bilayer of α-In2Se3-type In2S3 (fourfold side down) on α-In2Se3-type In2S3 (fourfold side up) sliding from AcBbA BcCaB to AcBbA CaAbC stacking, stacking notation starts at the bottom, capitals mark anions by r²SCAN+rVV10 (remark: not checked against measurements; a layer's own planes slip at some shifts, so it may keep its form only by symmetry) => in-plane lattice parameter a constrained to the monolayer value 3.868 Å, change in the electrostatic potential jump, upper minus lower vacuum -39.1 mV, 2D switchable OOP polarization (half the absolute change in dipole moment per area) 0.173 pC/m, interlayer binding energy 15.44 meV/Å^2, peak interlayer shear stress τ_max 347 MPa
stack of α-In2Se3 (fourfold side down), α-In2Se3 (fourfold side up) and α-In2Se3 (fourfold side down) (bottom to top) in AbBcA BaCcB CaAbC stacking, stacking notation starts at the bottom, capitals mark anions by optB86b-vdW (remark: not checked against measurements) => in-plane lattice parameter a constrained to the monolayer value 4.047 Å, interlayer binding energy Eb per interface 19.45 meV/Å^2, Δφ (electrostatic potential in vacuum, above minus below) -1156.5 mV, 2D polarization Pz (+z upward, normal to the layers) -10.24 pC/m
a stack of MoS2, WS2 and WS2 (bottom to top) in AbA BaB AbA stacking, sites lettered from the bottom, anions in capitals, strained to a common lattice by rev-vdW-DF2 (remark: not checked against measurements) => unit-cell parameter 3.168 Å, interlayer binding energy Eb per interface 22.74 meV/Å^2, Δφ (electrostatic potential in vacuum, above minus below) 35.1 mV, 2D polarization Pz (+z upward, normal to the layers) 0.311 pC/m
an antiparallel bilayer of CdBr2 on InSe sliding from AbbA BaC to AbbA CbA stacking, sites lettered from the bottom, anions in capitals, strained to a common lattice by rev-vdW-DF2 (remark: not checked against measurements) => unit-cell parameter 4.014 Å, change in the electrostatic potential jump, upper minus lower vacuum 14.5 mV, 2D switchable OOP polarization (half the absolute change in dipole moment per area) 0.064 pC/m
Ga2Se3 monolayer in the α-In2Se3 structural family, subjected to +2% biaxial strain, after structural optimization of a polar input geometry, tetracoordinate metal beneath hexacoordinate metal by r²SCAN+rVV10 (remark: not checked against measurements; another form is lower than the polar one) => unit-cell parameter 3.852 Å, distance between the top and bottom atomic planes 6.22 Å, height of the middle anion above the metals' mean 0.370 Å, 2D polarization Pz (+z upward, normal to the layers) -10.85 pC/m, out-of-plane electrostatic potential difference Δφ, vacuum above minus below -1.226 V, mean in-plane 2D stress (positive if tensile) 2.52 N/m
bilayer SnSe2 in antiparallel alignment as it slides from the AbC AcB to the AbC BaC configuration, compressive normal stress of 8 GPa across the layers, letters run bottom to top, capital letters denote anions by optB86b-vdW (remark: not checked against measurements) => in-plane lattice parameter a constrained to the monolayer value 3.831 Å, change in the electrostatic potential jump, upper minus lower vacuum -144.9 mV, 2D switchable OOP polarization (half the absolute change in dipole moment per area) 0.642 pC/m, 2D elastic coefficient C11 for an individual layer 62.9 N/m, 2D elastic coefficient C12 for an individual layer 15.0 N/m
an antiparallel bilayer of SnS2 sliding from AbC AcB to AbC BaC stacking, under a vertical pressure of 4 GPa, sites lettered from the bottom, anions in capitals by LDA (remark: not checked against measurements) => in-plane lattice parameter a constrained to the monolayer value 3.619 Å, change in the electrostatic potential jump, upper minus lower vacuum -148.9 mV, 2D switchable OOP polarization (half the absolute change in dipole moment per area) 0.659 pC/m, sliding barrier ΔE 63.14 meV per unit cell, barrier height per unit area along the sliding path 5.566 meV/Å^2, peak interlayer shear stress τ_max 1322 MPa
bilayer of H-WSTe (Te-W-S from the bottom) on MoSe2 sliding from AbA BaB to AbA CbC stacking, site order bottom to top, uppercase = anion, coherently strained layers by r²SCAN+rVV10 (remark: not checked against measurements) => unit-cell parameter 3.326 Å, in-plane strain εxx = εyy of the MoSe2 layer 0.72 %, biaxial strain of the H-WSTe (Te-W-S from the bottom) layer -0.72 %, magnitude of the electrostatic potential step across a lone H-WSTe layer on this lattice 1.475 V, change in the electrostatic potential jump, upper minus lower vacuum 14.7 mV, 2D switchable OOP polarization (half the absolute change in dipole moment per area) 0.065 pC/m
a 5-layer stack of BN in Ab Bc Ab Bc Ca stacking, sites lettered from the bottom, anions in capitals by LDA (remark: not checked against measurements) => in-plane lattice parameter a constrained to the monolayer value 2.489 Å, Δφ (electrostatic potential in vacuum, above minus below) 298.8 mV, 2D polarization Pz (+z upward, normal to the layers) 2.646 pC/m
4-layer stack of H-MoTe2 in AbA BaB AcA CaC stacking, stacking notation starts at the bottom, capitals mark anions by r²SCAN+rVV10 => in-plane lattice parameter a constrained to the monolayer value 3.536 Å
5-layer stack of WS2 in AbA BcB CbC BaB AbA stacking, stacking notation starts at the bottom, capitals mark anions by optB86b-vdW (remark: not checked against measurements) => in-plane lattice parameter a constrained to the monolayer value 3.168 Å, interlayer binding energy Eb per interface 25.26 meV/Å^2, Δφ (electrostatic potential in vacuum, above minus below) -115.2 mV, 2D polarization Pz (+z upward, normal to the layers) -1.020 pC/m
a bilayer of MoSSe (Se-Mo-S from the bottom) on WSe2 sliding from AbA BaB to AbA CbC stacking, sites lettered from the bottom, anions in capitals, strained to a common lattice by LDA (remark: not checked against measurements) => unit-cell parameter 3.216 Å, change in the electrostatic potential jump, upper minus lower vacuum 14.8 mV, 2D switchable OOP polarization (half the absolute change in dipole moment per area) 0.066 pC/m, barrier to interlayer sliding (initial stacking AbA BaB) 40.50 meV per unit cell, sliding energy barrier per unit area from AbA BaB stacking 4.521 meV/Å^2, interlayer sliding barrier starting from AbA CbC stacking 1.27 meV per unit cell
an antiparallel bilayer of PtSe2 on SnS2 sliding from AbC AcB to AbC BaC stacking, sites lettered from the bottom, anions in capitals, strained to a common lattice by optB86b-vdW (remark: not checked against measurements) => unit-cell parameter 3.690 Å, change in the electrostatic potential jump, upper minus lower vacuum -220.7 mV, 2D switchable OOP polarization (half the absolute change in dipole moment per area) 0.977 pC/m
antiparallel bilayer of HfS2 on H-MoTe2 sliding from AbA BaC to AbA CbA stacking, site order bottom to top, uppercase = anion, coherently strained layers by r²SCAN+rVV10 (remark: not checked against measurements) => unit-cell parameter 3.581 Å, biaxial strain of the H-MoTe2 layer 1.26 %, in-plane strain εxx = εyy of the HfS2 layer -1.28 %
an antiparallel bilayer of SnSe2 on ZrSe2 sliding from AbC AcB to AbC BaC stacking, sites lettered from the bottom, anions in capitals, strained to a common lattice by optB86b-vdW (remark: not checked against measurements) => unit-cell parameter 3.796 Å, change in the electrostatic potential jump, upper minus lower vacuum -133.8 mV, 2D switchable OOP polarization (half the absolute change in dipole moment per area) 0.592 pC/m
a stack of MoSe2, WSe2 and WSe2 (bottom to top) in AbA BaB AbA stacking, sites lettered from the bottom, anions in capitals, strained to a common lattice by r²SCAN+rVV10 (remark: not checked against measurements) => unit-cell parameter 3.303 Å, in-plane strain εxx = εyy of the MoSe2 layer 0.02 %, in-plane strain εxx = εyy of the WSe2 layer -0.01 %, interlayer binding energy Eb per interface 22.18 meV/Å^2, Δφ (electrostatic potential in vacuum, above minus below) 35.3 mV, 2D polarization Pz (+z upward, normal to the layers) 0.313 pC/m
4L-WSe2 in the AbA/BaB/AbA/BaB stacking configuration, stacking notation starts at the bottom, capitals mark anions by optB86b-vdW (remark: not checked against measurements) => in-plane lattice parameter a constrained to the monolayer value 3.297 Å, interlayer binding energy Eb per interface 25.40 meV/Å^2, Δφ (electrostatic potential in vacuum, above minus below) 0.0 mV, 2D polarization Pz (+z upward, normal to the layers) 0.000 pC/m
bilayer of WSSe (S-W-Se from the bottom) on WSe2 sliding from AbA BcB to AbA CaC stacking, site order bottom to top, uppercase = anion, coherently strained layers by LDA (remark: not checked against measurements) => unit-cell parameter 3.220 Å, change in the electrostatic potential jump, upper minus lower vacuum 164.7 mV, 2D switchable OOP polarization (half the absolute change in dipole moment per area) 0.729 pC/m, sliding barrier (out of AbA BcB stacking) 23.97 meV per unit cell, sliding barrier per area (out of AbA BcB stacking) 2.670 meV/Å², barrier to interlayer sliding (initial stacking AbA CaC) 14.46 meV per unit cell
4-layer stack of InSe in AbbA BccB CbbC AccA stacking, stacking notation starts at the bottom, capitals mark anions by optB86b-vdW (remark: not checked against measurements) => in-plane lattice parameter a constrained to the monolayer value 4.022 Å, interlayer binding energy Eb per interface 18.73 meV/Å^2, Δφ (electrostatic potential in vacuum, above minus below) 0.0 mV, 2D polarization Pz (+z upward, normal to the layers) 0.000 pC/m
a CuInP2S6-type monolayer of CuInP2S6, at -1% biaxial strain, relaxed from a polar start, dipole pointing up by LDA (remark: not checked against measurements) => unit-cell parameter 5.926 Å, distance between the top and bottom atomic planes 3.34 Å, 2D polarization Pz (+z upward, normal to the layers) 3.500 pC/m, out-of-plane electrostatic potential difference Δφ, vacuum above minus below 0.396 V, mean in-plane 2D stress (positive if tensile) -1.10 N/m
3-layer stack of MoSi2N4 in AbBcBbA BcCaCcB CaAbAaC stacking, stacking notation starts at the bottom, capitals mark anions by r²SCAN+rVV10 => in-plane lattice parameter a constrained to the monolayer value 2.891 Å
a parallel bilayer of SnS2 on GaSe sliding from AbbA BcA to AbbA CaB stacking, sites lettered from the bottom, anions in capitals, strained to a common lattice by r²SCAN+rVV10 (remark: not checked against measurements) => unit-cell parameter 3.704 Å, in-plane strain εxx = εyy of the GaSe layer -1.26 %, in-plane strain εxx = εyy of the SnS2 layer 1.33 %, change in the electrostatic potential jump, upper minus lower vacuum 58.1 mV, 2D switchable OOP polarization (half the absolute change in dipole moment per area) 0.257 pC/m, interlayer binding energy (in AbbA BcA stacking) 15.36 meV/Å²
an antiparallel bilayer of GaS on H-MoTe2 sliding from AbA BaaB to AbA CbbC stacking, sites lettered from the bottom, anions in capitals, strained to a common lattice by LDA (remark: not checked against measurements) => unit-cell parameter 3.498 Å, change in the electrostatic potential jump, upper minus lower vacuum 8.8 mV, 2D switchable OOP polarization (half the absolute change in dipole moment per area) 0.039 pC/m, sliding barrier (out of AbA BaaB stacking) 26.76 meV per unit cell, sliding barrier per area (out of AbA BaaB stacking) 2.525 meV/Å², sliding barrier (out of AbA CbbC stacking) 5.99 meV per unit cell
3-layer stack of GaS in AbbA BccB AbbA stacking, stacking notation starts at the bottom, capitals mark anions by rev-vdW-DF2 (remark: not checked against measurements) => in-plane lattice parameter a constrained to the monolayer value 3.600 Å, interlayer binding energy Eb per interface 15.86 meV/Å^2, Δφ (electrostatic potential in vacuum, above minus below) 0.0 mV, 2D polarization Pz (+z upward, normal to the layers) 0.000 pC/m
3-layer stack of WSi2N4 in AbBcBbA BcCaCcB CaAbAaC stacking, stacking notation starts at the bottom, capitals mark anions by optB86b-vdW (remark: not checked against measurements) => in-plane lattice parameter a constrained to the monolayer value 2.908 Å, interlayer binding energy Eb per interface 27.48 meV/Å^2, Δφ (electrostatic potential in vacuum, above minus below) 282.7 mV, 2D polarization Pz (+z upward, normal to the layers) 2.503 pC/m
R-type 2L-MoS2 in a sliding-induced stacking transition from AbA BcB to AbA CaC, strain: -2% biaxial, stacking order: bottom → top, anions: uppercase by r²SCAN+rVV10 (remark: not checked against measurements) => a (fixed at the monolayer value for the given strain) 3.108 Å, change in the electrostatic potential jump, upper minus lower vacuum 96.4 mV, 2D switchable OOP polarization (half the absolute change in dipole moment per area) 0.427 pC/m, interlayer binding energy 21.98 meV/Å^2, sliding barrier ΔE 13.25 meV per unit cell, barrier height per unit area along the sliding path 1.584 meV/Å^2
4-monolayer-thick MoSe2 nanosheet in an AbA-BcB-AbA-BaB arrangement, stacking notation starts at the bottom, capitals mark anions by optB86b-vdW (remark: not checked against measurements) => in-plane lattice parameter a constrained to the monolayer value 3.291 Å, interlayer binding energy Eb per interface 25.10 meV/Å^2, Δφ (electrostatic potential in vacuum, above minus below) -0.3 mV, 2D polarization Pz (+z upward, normal to the layers) -0.003 pC/m
bilayer HfSe2 in antiparallel alignment as it slides from the AbC AcB to the AbC BaC configuration, compressive normal stress of 2 GPa across the layers, letters run bottom to top, capital letters denote anions by optB86b-vdW (remark: not checked against measurements) => in-plane lattice parameter a constrained to the monolayer value 3.728 Å, change in the electrostatic potential jump, upper minus lower vacuum -197.2 mV, 2D switchable OOP polarization (half the absolute change in dipole moment per area) 0.873 pC/m, 2D elastic coefficient C11 for an individual layer 73.1 N/m, 2D elastic coefficient C12 for an individual layer 13.6 N/m
bilayer of WSSe (S-W-Se from the bottom) on MoSSe (S-Mo-Se from the bottom) sliding from AbA BaB to AbA CbC stacking, site order bottom to top, uppercase = anion, coherently strained layers by rev-vdW-DF2 (remark: not checked against measurements) => unit-cell parameter 3.231 Å, change in the electrostatic potential jump, upper minus lower vacuum -18.7 mV, 2D switchable OOP polarization (half the absolute change in dipole moment per area) 0.083 pC/m
an antiparallel bilayer of PtSe2 on HfS2 sliding from AbC AcB to AbC BaC stacking, sites lettered from the bottom, anions in capitals, strained to a common lattice by r²SCAN+rVV10 (remark: not checked against measurements) => unit-cell parameter 3.657 Å, in-plane strain εxx = εyy of the HfS2 layer 0.82 %, in-plane strain εxx = εyy of the PtSe2 layer -0.82 %, change in the electrostatic potential jump, upper minus lower vacuum -82.2 mV, 2D switchable OOP polarization (half the absolute change in dipole moment per area) 0.364 pC/m, interlayer binding energy (in AbC AcB stacking) 17.64 meV/Å²
antiparallel bilayer of PtSe2 on GaSe sliding from AbbA BaC to AbbA CbA stacking, site order bottom to top, uppercase = anion, coherently strained layers by LDA (remark: not checked against measurements) => unit-cell parameter 3.693 Å, change in the electrostatic potential jump, upper minus lower vacuum -131.8 mV, 2D switchable OOP polarization (half the absolute change in dipole moment per area) 0.584 pC/m, sliding barrier (out of AbbA CbA stacking) 26.32 meV per unit cell, sliding barrier per area (out of AbbA CbA stacking) 2.229 meV/Å², sliding barrier (out of AbbA BaC stacking) 14.91 meV per unit cell
antiparallel bilayer van der Waals heterostructure of HfS2 on ZrS2 switching from the AbC AcB to the AbC BaC state by sliding, site order bottom to top, uppercase = anion, coherently strained layers by optB86b-vdW (remark: not checked against measurements) => unit-cell parameter 3.633 Å, change in the electrostatic potential jump, upper minus lower vacuum -94.1 mV, 2D switchable OOP polarization (half the absolute change in dipole moment per area) 0.416 pC/m